Simulation summary

r²SCAN+rVV10 gives the Mg-Ir-Sn compound MgIrSn2 (Cmcm, No. 63) (+3% strain applied along the [001] axis) an electronic DOS in a window of about ±0.2 eV centered on the Fermi energy of 0.261 states/eV per atom.

PBEsol+SOC gives the Mn-Ru compound Mn7Ru (Im-3m, No. 229) an electronic DOS in a window of about ±0.2 eV centered on the Fermi energy of 1.573 states/eV per atom, a max. atomic spin moment ms of 2.270 μ_B and a maximum absolute m_orb over all atomic sites of 0.034 μ_B.

HSE06 predicts that the Ag-Cu-Bi compound AgCu2Bi4 (R-3m, No. 166) (external pressure of 6 GPa) has an electronic DOS in a window of about ±0.2 eV centered on the Fermi energy of 0.365 states/eV per atom.

r²SCAN gives HfN2SiZr4 (P-6m2, No. 187) an electronic DOS in a window of about ±0.2 eV centered on the Fermi energy of 0.564 states/eV per atom, an isotropic shear modulus μ (Hill approximation) of 72.65 GPa, an aggregate Young's modulus Y (VRH) of 188.4 GPa, a C11 of 247.4 GPa, a C12 of 111.0 GPa and a C13 of 95.67 GPa.